Computed values

the gas-phase reaction Ru(C2H5)Cp(CO)2 + Si(OH)(OSiH3)3 → Ru(C2H5)(OH)(CO)2 + Si(OSiH3)3(cyclo[CHCHCHCHCH]), second reactant: a molecular model of a lone silanol; surface modeled: silica by ωB97M-V//ωB97X-D3(BJ) (remark: not checked against measurements) => enthalpy change of the reaction at 298 K 273.5 kJ mol⁻¹, reaction Gibbs energy ΔrG at 100 °C and 1 bar 274.7 kJ mol⁻¹, reaction Gibbs energy ΔrG at 200 °C and 1 bar 274.3 kJ mol⁻¹, reaction Gibbs energy ΔrG at 300 °C and 1 bar 273.8 kJ mol⁻¹, reaction Gibbs energy ΔrG at 400 °C and 1 bar 273.1 kJ mol⁻¹
amorphous Ga-Zn mixed oxide with a molar Ga-to-Zn ratio of 2:1, O atom (bonded to 2 Ga and 1 Zn; 3.01 Å from the defect) at an O vacancy with one H 2.6 Å away (charge -1; as H on metal; the missing O was bonded to 3 Ga; the metals nearest to the vacant site are Ga at 1.4 Å, Ga at 1.6 Å, Ga at 2.2 Å, Ga at 3.4 Å and Zn at 3.4 Å) by r2SCAN (remark: not checked against measurements; a learned potential made the glass; metals trap two of the electrons; without the cell's charged background, about 0.2 eV higher per unit of positive charge; with the core hole its sign may differ) => O 1s BE shift (initial state only) vs. mean O BE of the defect-free film -0.79 eV, ΔEB(O 1s, initial state) with respect to the same site in the defect-free cell -0.27 eV
CNTi2 [I41/amd, #141], vacancy-mediated Re diffusion, alloy with ordered site occupancy, diffusing atom at a Ti lattice site, forming a pair with a missing Ti atom by optB86b-vdW on r2SCAN geometries (remark: not checked against measurements; activation energies built on it missed their lab check) => energy barrier for migration parallel to [100] 4.47 eV, upper bound on the 3D migration barrier 4.92 eV, highest transition-state energy among the impurity hops, referenced to the ground-state impurity–vacancy complex 4.35 eV
p(2×2) asymmetric-dimer reconstruction of clean Ge(100), N atom (in C6H14N; bonded to 2 C, and to Ge of the surface) of the adsorbed product of the step SiH3(NiPr2) → SiH3* + NiPr2*, adsorbed at a surface density of 0.78 × 10¹⁴ per cm² by PBEsol ΔSCF on r2SCAN+rVV10 geometries (remark: not checked against measurements; the product may have lower forms) => N 1s BE shift from the gas-phase SiH3(NiPr2) value for N with bonds to 2 C and Si -1.36 eV
rock-salt lead(II) selenide [Fm-3m, #225], Mg interstitial defect by HSE06 (remark: a further charge may be stable; a lower state may be missing; this method missed its lab check) => highest thermodynamically stable charge state 2 e, minimum stable charge state 0.00 e
amorphous In-Zn mixed oxide with a molar In-to-Zn ratio of 2:1, O atom (of a hydroxyl; neighbours Zn at 2.13 Å (which has 5 O), In at 2.17 Å (6 O), In at 2.27 Å (6 O); H at 0.978 Å; 0.98 Å from the defect) at interstitial H (charge +1; as a hydroxyl; nearest metals Zn at 2.4 Å, In at 2.5 Å, Zn at 2.5 Å, In at 2.9 Å and Zn at 3.1 Å), smeared by 1 eV, energy axis anchored to the peak position measured for ZnO by r2SCAN with a full core hole (remark: not checked against measurements; a learned potential made the glass) => O K-edge absorption cross section at the 1st of 3 peaks 1.18 Mb, maximum cross-section σ_max of O K-edge absorption peak 2 of 3 0.99 Mb, O K-edge XAS peak height (absolute cross section, 3rd of 3 peaks) 0.49 Mb
cubic yttrium(III) oxide [Ia-3, #206], O–Si defect pair (O_{i}–Si_{Y}), charge +1, C1 symmetry, local vibrational mode: the 2nd highest of 5, mainly a stretch of O-Si by PBEsol at r2SCAN's lattice (remark: its lab check passed, but had no case like this) => ω_harm 852 cm^-1
wurtzite zinc(II) oxide [P63mc, #186], substitutional Pt impurity at the Zn site, charge -1, spin 1/2, about Cs symmetry, nucleus: O with 3 Zn at 1.90 to 2.01 Å and 1 Pt at 2.04 Å, 2.04 Å from the atom with the most spin, mean of 2 alike by HSE06 => atomic p spin population ρp (PAW sphere) 0.021 electrons
zinc-blende gallium(III) arsenide [F-43m, #216], Se–N defect pair (Se_{As}–N_{As}), charge 0, spin 1/2, about Cs symmetry, nucleus: Ga with 1 N at 2.06 Å and 3 As at 2.50 to 2.52 Å, 3.36 Å from the atom with the most spin, mean of 2 alike by r2SCAN on HSE06 geometries (remark: this charge is never the stable one; the cell is far too small for this state) => net unpaired spin inside the atomic Voronoi polyhedron 0.049 electrons
AuAl2 [Fm-3m], free-standing 1.04 nm thick (111) film, 9 atomic layers, both faces Al-terminated and cut 0.87 Å above the next Au layer, 300 K, current along [10-1] by r2SCAN (remark: not checked against measurements) => width-normalized ballistic conductance at ΔEF = -0.2 eV 9.46 G₀/nm, width-normalized ballistic conductance at ΔEF = -0.1 eV 8.80 G₀/nm, width-normalized ballistic conductance at ΔEF = +0.1 eV 9.11 G₀/nm, width-normalized ballistic conductance at ΔEF = +0.2 eV 7.35 G₀/nm
Pt(111) clean surface, reaction Hf(NMe2)4 → Hf(NMe2)3* + NMe2* (dissociative adsorption), slab model with a 1.07 nm² lateral cell by RPBE//r2SCAN+rVV10 (remark: r2SCAN+rVV10 missed its lab check on barriers; a higher saddle may lie on the way; crowded by its periodic images; its electronic state is in doubt; the saddle covers only a later part of the step; the saddle covers only part of the step) => barrier for the reverse reaction 0.08 eV
monoclinic zirconium oxide [P21/c, #14], vacancy–Cl defect pair (V_{O}–Cl_{O}), charge state -1, at the O site coordinated by 3 Zr at 2.05–2.16 Å by r2SCAN (remark: such values missed their lab check, which had only other elements) => initial-state Zr 3d core-level binding energy shift relative to the pristine crystal for an atom 4.3 Å from the defect center (higher value of 2 inequivalent site types at that distance) -0.33 eV, initial-state Zr 3d core-level shift ΔEB with respect to the perfect crystal for the atom at 5.1 Å from the defect centre -0.49 eV
gaseous AlMe2(CH2SiMe3), name: dimethyl(trimethylsilylmethyl)aluminium by binary-encounter-Bethe (BEB) theory on G0W0 levels//ωB97X-D3(BJ) (remark: not checked against measurements) => electron-impact total ionization cross section (TICS) at 70 eV 26.2 Å², electron-impact total ionization cross section (TICS) at 100 eV 24.9 Å², electron-impact total ionization cross section (TICS) at 200 eV 19.1 Å², electron-impact total ionization cross section (TICS) at 500 eV 10.9 Å², electron-impact total ionization cross section (TICS) at 1000 eV 6.50 Å²
Ni2AuSn4 [R-3m], (10-11) top surface, current along [-12-10], single crystal with fully diffuse surfaces by r2SCAN + a Boltzmann size-effect model (remark: not checked against measurements; its bulk resistivity comes from a calculation that missed its lab check) => ρ(295 K) of a square wire, w = h = 5 nm 29.6 μΩ-cm, ρ(295 K) of a square wire, w = h = 10 nm 18.6 μΩ-cm, ρ(295 K) of a square wire, w = h = 20 nm 13.1 μΩ-cm
monoclinic HfO2 [P21/c], Sr on Hf's site next to interstitial H, charge -1, atom: Hf with 7 O at 2.08 to 2.18 Å and 1 H at 2.36 Å, 2.4 Å from the defect by HSE06 ΔSCF on r2SCAN geometries (remark: such values missed their lab check, which had only other elements; the frozen core may make Hf's shifts 10 to 20% too large) => Hf 4f core-level binding energy shift from the defect-free crystal 0.01 eV
α-cristobalite SiO2(101) with a single-silanol density of 4.9 nm⁻², band of the O-H stretch of weakly hydrogen-bonded OH bonded to Si (the higher in wavenumber of 2 such; 2 modes per cell) at the reacting site before the step O-H* + SiMe2(NMe2)2 → O-SiMe(NMe2)2* + CH4, computational cell 1.6 nm² in area by rev-vdW-DF2 (remark: such values missed their lab check in r2SCAN+rVV10) => intensity-weighted mean harmonic frequency 3622 cm^-1